According to PBE+U, CsFeBO3 (P212121) has a net magnetic moment μ of 0.00 μ_B/atom.

At the DFT (PBEsol) level, Ga2Sc3N5 (C2/m) ((100) plane strained biaxially by -2.25%) shows a lattice parameter a of 10.31 Å, a b-axis length of 3.039 Å, a c-axis length of 7.371 Å, a D_calc of 5.589 g/cm^3, an avg. NN distance r_NN of 2.131 Å and a shortest Sc–X distance (X in the first shell) of 2.163 Å.

According to DFT (PBE), KCo2Hg9 (P6/mmm) (+1% uniaxial strain along [1-100]) has an atomic volume of 25.2 Å³ per atom.

As measured, SiC (P63mc) has a C33 of 564 GPa (6H, 300 K, ultrasonic resonance) and a C44 of 168 GPa (6H, 300 K, ultrasonic resonance). According to revPBE, 6H-carborundum (initial symmetry P63mc) has an elastic constant C33 of 532.2 GPa and an elastic constant C44 of 163.9 GPa.

According to DFT (r2SCAN), Ge2SiC (P3m1) (under 12 GPa pressure) has a dilatation ΔV/V of -10.48 %.

According to rev-vdW-DF2, Ni11Ge2Se4 (P4mm) ((001) plane strained biaxially by -1.2%) has a lattice parameter a of 3.559 Å, a c-axis length of 18.36 Å, a D_calc of 7.903 g/cm^3, an avg. NN distance r_NN of 2.386 Å, a shortest Ni–X distance (X in the first shell) of 2.290 Å and a longest Ni–neighbour distance in the first coordination sphere of 2.651 Å.

According to DFT (PBE), a sheet of SnGeSe2 (+1.2% biaxial strain in its plane) (remark: doubtful) has an E_vac − E_CBM of 3.70 eV.

At the DFT (PBE) level, Ga2NP (P3m1) shows a softest optical mode frequency at q = 0 (negative if unstable) of 91.28 cm^-1.